Computed values

With DFT-HSE06, we obtain for V<sub>Ga</sub><sup>0</sup> in trigonal Sr<sub>6</sub>RhGa<sub>2</sub> [P31m] (periodic cell with 27 atoms) a density of states N(E) averaged over approximately E<sub>F</sub> ± 0.4 eV of 0.591 states/eV per atom.

With SOGGA, we obtain for Ir<sub>Ni</sub> in tetragonal FePt<sub>2</sub>Ni [P4/mmm] (1-in-8 replacement) a density of states N(E) averaged over approximately E<sub>F</sub> ± 0.4 eV of 1.012 states/eV per atom, a near-E<sub>F</sub> spin polarization of -46.80 %, a net spin magnetisation per cell of 37.02 μB and a maximum spin magnetic moment on a single atom of 3.143 μB.

Calculations on rhombohedral Hf<sub>3</sub>Ru<sub>4</sub>Al [R-3m] with DFT-HSE06 yield a density of states N(E) averaged over approximately E<sub>F</sub> ± 0.4 eV of 0.316 states/eV per atom.

With r²SCAN+rVV10, we obtain for Ru substituting for Co in LaCoC2 [Amm2] (1 in 8) a density of states N(E) averaged over approximately E<sub>F</sub> ± 0.4 eV of 0.418 states/eV per atom.